niobium zinc tin carbide (Nb4ZnSnC2) in P-6m2, no. 187, neutral Sn on the Nb site (site 1 of 2), relative to the pure elements, supercell of 32 atoms by PET-OMAD-S (machine-learned potential) → formation energy 4.0 eV
HfRh2Al5 in I4/mmm, neutral Hf-on-Al antisite (13-fold site), 40-atom cell, from the pure elements by HSE06 (remark: doubtful: it includes the strain energy of another functional's geometry) → formation energy 0.9 eV
strontium lead fluoride (Sr5Pb3F) in Fmmm, no. 69, neutral missing Pb atom (9-fold site), relative to the pure elements, supercell of 36 atoms by SevenNet-0 (machine-learned potential) → formation energy 1.1 eV
Hf2ZrN4 in Cmcm, neutral Hf-on-Zr antisite, 42-atom cell, from the pure elements by HSE06 (remark: doubtful: it includes the strain energy of another functional's geometry) → formation energy 0.0 eV
In6AlAs4Sb3 in R3m, neutral As vacancy (site 1 of 4), 42-atom cell, from the pure elements by LDA (remark: doubtful: it includes the strain energy of another functional's geometry) → formation energy 2.4 eV
ordered Sn0.8Ge0.2Te in C2/m, no. 12, neutral Sn on the Te site (site 1 of 3), relative to the pure elements, supercell of 30 atoms by rev-vdW-DF2 (remark: doubtful: it includes the strain energy of another functional's geometry) → formation energy 1.2 eV
nickel germanide (Ni3Ge) in P63/mmc, no. 194, neutral Ge on the Ni site, 24-atom simulation cell, Ni-rich chemical potentials by MACE-MPA-0 (machine-learned potential) → formation energy 1.5 eV
Mg-Ag-Al compound MgAg6Al in P-6m2, no. 187, neutral N in an interstitial position, relative to the pure elements, supercell of 24 atoms by r2SCAN → formation energy 1.0 eV